DFT-r2SCAN predicts that V₂ScYO₈ [I4̄, No. 82] has a density of 4.533 g cm⁻³, an average distance from each atom to its closest neighbor of 1.816 Å, a cell parameter a of 4.941 Å, a lattice constant c of 10.91 Å, an avg. distance from Sc to its 8 NNs of 2.259 Å and an avg. distance from Y to its 8 NNs of 2.339 Å. DFT-r2SCAN predicts that YGe₂NbO₈ [I4̄, No. 82] has a density of 5.933 g cm⁻³, an average distance from each atom to its closest neighbor of 1.834 Å, a cell parameter a of 4.868 Å, a lattice constant c of 10.75 Å and an average of the 8 shortest interatomic distances from the Y site of 2.312 Å. rVV10 predicts that V₂WS₆ [R3̄, No. 148] has a density of 4.915 g cm⁻³, an average distance from each atom to its closest neighbor of 2.388 Å, a cell parameter a of 5.625 Å, a lattice constant c of 17.68 Å and an average of the 6 shortest interatomic distances from the W site of 2.428 Å. DFT-r2SCAN gives Tl2Ga2AlN5 [R3m] a density of 7.988 g cm⁻³, an average distance from each atom to its closest neighbor of 1.972 Å, a cell parameter a of 3.328 Å, a lattice constant c of 41.96 Å and an average of the 4 shortest interatomic distances from the N site of 2.066 Å. DFT-r2SCAN predicts that In₂Pt₃S₂ [R3̄m, No. 166] has a density of 10.79 g cm⁻³, an average distance from each atom to its closest neighbor of 2.477 Å, a cell parameter a of 5.907 Å, a lattice constant c of 13.44 Å and an average of the 2 shortest interatomic distances from the Pt site of 2.325 Å. DFT-r2SCAN gives NiZr₂As₄ [P4̄m2, No. 115] a density of 7.150 g cm⁻³, an average distance from each atom to its closest neighbor of 2.558 Å, a cell parameter a of 3.805 Å, a lattice constant c of 8.676 Å and an average of the 4 shortest interatomic distances from the Ni site of 2.277 Å. Measurements on Sc2Se3 (Sc2S3 type, orthorhombic, Fddd) find a density of 4.55 g/cm³ (298 K). DFT-r2SCAN predicts that Sc₂Se₃ [R3̄, No. 148] has a density of 4.401 g cm⁻³, an average distance from each atom to its closest neighbor of 2.678 Å, a cell parameter a of 6.690 Å, a lattice constant c of 19.09 Å and an average of the 4 shortest interatomic distances from the Se site of 2.710 Å. DFT-r2SCAN gives Ag₃WNbTa [Pm, No. 6] a density of 12.78 g cm⁻³, an average distance from each atom to its closest neighbor of 2.686 Å, a cell parameter a of 5.300 Å, a lattice parameter b of 2.726 Å, a lattice constant c of 7.102 Å and a cell angle beta (conventional cell) of 98.45 degrees. DFT-PBEsol gives ZnRh₂Ru [Cmmm, No. 65] a density of 11.53 g cm⁻³, an average distance from each atom to its closest neighbor of 2.663 Å, a cell parameter a of 5.337 Å, a lattice parameter b of 7.504 Å, a lattice constant c of 2.679 Å and an average of the 12 shortest interatomic distances from the Ru site of 2.667 Å. DFT-PBEsol predicts that Sc₄SbAs₃ [Pm3̄m, No. 221] has a density of 5.180 g cm⁻³, an average distance from each atom to its closest neighbor of 2.763 Å, a cell parameter a of 5.526 Å, an avg. distance from Sb to its 6 NNs of 2.763 Å and an avg. distance from As to its 6 NNs of 2.763 Å. DFT-HSE06 predicts that AgI₃ [R3̄m, No. 166] has a density of 4.973 g cm⁻³, an average distance from each atom to its closest neighbor of 2.952 Å, a cell parameter a of 4.600 Å, a lattice constant c of 26.70 Å and a first-shell ⟨d⟩ at the I site of 3.007 Å. DFT-r2SCAN predicts that SnPbSi2CGe3 [Cm] has a density of 5.758 g cm⁻³, an average distance from each atom to its closest neighbor of 2.240 Å, a cell parameter a of 13.26 Å, a lattice parameter b of 3.931 Å, a lattice constant c of 6.861 Å and a cell angle beta (conventional cell) of 99.25 degrees. HSE06+D3 gives Hf₃Se₃S₂Te [P1, No. 1] a density of 6.892 g cm⁻³, an average distance from each atom to its closest neighbor of 2.606 Å, a cell parameter a of 6.451 Å, a lattice parameter b of 6.453 Å, a lattice constant c of 7.387 Å and an avg. distance from Se to its 3 NNs of 2.662 Å. DFT-r2SCAN predicts that Li₂GeSe₂Te [Imm2, No. 44] has a density of 3.986 g cm⁻³, an average distance from each atom to its closest neighbor of 2.442 Å, a cell parameter a of 4.124 Å, a lattice parameter b of 12.29 Å, a lattice constant c of 6.118 Å and an average of the 4 shortest interatomic distances from the Li site of 2.608 Å. DFT-r2SCAN gives PdHf [P4/nmm, No. 129] a density of 13.02 g cm⁻³, a cell parameter a of 3.402 Å, a lattice constant c of 6.279 Å and an average of the 14 shortest interatomic distances from the Hf site of 3.098 Å. DFT-r2SCAN gives Hf4Ga2CN [P-3m1] a density of 11.56 g cm⁻³, an average distance from each atom to its closest neighbor of 2.410 Å, a cell parameter a of 3.251 Å, a lattice constant c of 13.80 Å and an average of the 3 shortest interatomic distances from the Hf site of 2.252 Å. When TaAgO3 (perovskite type) is measured, the density is 9.244 g/cm³ (X-ray cell volume). DFT-r2SCAN gives TaAgO₃ [R3̄c, No. 167] a density of 9.235 g cm⁻³, an average distance from each atom to its closest neighbor of 2.080 Å, a cell parameter a of 5.522 Å, a lattice constant c of 13.76 Å and an avg. distance from Ag to its 6 NNs of 2.626 Å. DFT-PBEsol predicts that Gd₂AsO₂ [I4/mmm, No. 139] has a density of 7.695 g cm⁻³, an average distance from each atom to its closest neighbor of 2.449 Å, a cell parameter a of 3.773 Å, a lattice constant c of 12.78 Å and an average of the 4 shortest interatomic distances from the Gd site of 2.225 Å. DFT-r2SCAN gives PdCuPO [P4/nmm] a density of 5.836 g cm⁻³, an average distance from each atom to its closest neighbor of 2.166 Å, a cell parameter a of 3.880 Å, a lattice constant c of 8.200 Å and an average of the 5 shortest interatomic distances from the P site of 2.362 Å. DFT-PBEsol gives Li₂Rb₂SeTe [P4mm, No. 99] a density of 3.779 g cm⁻³, an average distance from each atom to its closest neighbor of 2.987 Å, a cell parameter a of 4.730 Å, a lattice constant c of 7.688 Å and a first-shell ⟨d⟩ at the Rb site of 3.672 Å. DFT-r2SCAN predicts that B₅N₂Sb₂As [Cm, No. 8] has a density of 5.654 g cm⁻³, an average distance from each atom to its closest neighbor of 1.808 Å, a cell parameter a of 16.41 Å, a lattice parameter b of 3.240 Å, a lattice constant c of 4.603 Å and a cell angle beta (conventional cell) of 106.0 degrees. DFT-HSE06 gives Cd₃MnTe₄ [P4̄3m, No. 215] (remark: not the ground state) a density of 5.410 g cm⁻³, an average distance from each atom to its closest neighbor of 2.797 Å, a cell parameter a of 6.519 Å, an avg. distance from Cd to its 4 NNs of 2.840 Å and an avg. distance from Mn to its 4 NNs of 2.771 Å. DFT-r2SCAN predicts that Cu₂Pd [P3̄m1, No. 164] has a density of 10.11 g cm⁻³, an average distance from each atom to its closest neighbor of 2.544 Å, a cell parameter a of 2.662 Å, a lattice constant c of 6.254 Å and an average of the 12 shortest interatomic distances from the Cu site of 2.614 Å. DFT-r2SCAN predicts that Ru₂W₅MoC₂N₂ [C2, No. 5] has a density of 14.50 g cm⁻³, an average distance from each atom to its closest neighbor of 2.091 Å, a cell parameter a of 5.900 Å, a lattice parameter b of 8.356 Å, a lattice constant c of 5.900 Å and a cell angle beta (conventional cell) of 90.93 degrees. DFT-r2SCAN predicts that TiPbK₂Te₄ [P2/m, No. 10] has a density of 5.114 g cm⁻³, an average distance from each atom to its closest neighbor of 3.055 Å, a cell parameter a of 7.833 Å, a lattice parameter b of 4.333 Å, a lattice constant c of 8.412 Å and a cell angle beta (conventional cell) of 106.3 degrees. DFT-PBEsol predicts that Co₆SiGe₂ [P6̄2m, No. 189] has a density of 8.833 g cm⁻³, an average distance from each atom to its closest neighbor of 2.353 Å, a cell parameter a of 6.579 Å, a lattice constant c of 2.643 Å and a first-shell ⟨d⟩ at the Co site of 2.497 Å. DFT-PBEsol gives AlCdInO4 [R3m] a density of 6.185 g cm⁻³, an average distance from each atom to its closest neighbor of 1.995 Å, a cell parameter a of 3.313 Å, a lattice constant c of 26.96 Å and an average of the 5 shortest interatomic distances from the Al site of 1.896 Å. DFT-r2SCAN predicts that Al₂Be₂Si₂P₅N [P1, No. 1] has a density of 2.571 g cm⁻³, an average distance from each atom to its closest neighbor of 2.044 Å, a cell parameter a of 6.166 Å, a lattice parameter b of 6.166 Å, a lattice constant c of 6.787 Å and an avg. distance from N to its 4 NNs of 1.917 Å. DFT-r2SCAN predicts that MgHg4S3Te2 [I-4m2] has a density of 6.696 g cm⁻³, an average distance from each atom to its closest neighbor of 2.644 Å, a cell parameter a of 4.401 Å, a lattice constant c of 30.17 Å and an average of the 4 shortest interatomic distances from the Hg site of 2.648 Å. DFT-r2SCAN predicts that Ag₄NaI₅ [I4/mmm, No. 139] has a density of 6.124 g cm⁻³, an average distance from each atom to its closest neighbor of 3.044 Å, a cell parameter a of 4.378 Å, a lattice constant c of 30.81 Å and an average of the 6 shortest interatomic distances from the I site of 3.091 Å. r²SCAN+rVV10 gives RuCu₂Br₆ [R3̄, No. 148] a density of 5.554 g cm⁻³, an average distance from each atom to its closest neighbor of 2.519 Å, a cell parameter a of 6.425 Å, a lattice constant c of 17.75 Å and an average of the 6 shortest interatomic distances from the Cu site of 2.594 Å. DFT-HSE06 gives AgRbTe [P4/nmm, No. 129] a density of 5.323 g cm⁻³, an average distance from each atom to its closest neighbor of 3.191 Å, a cell parameter a of 4.941 Å, a lattice constant c of 8.203 Å and an average of the 9 shortest interatomic distances from the Rb site of 3.689 Å.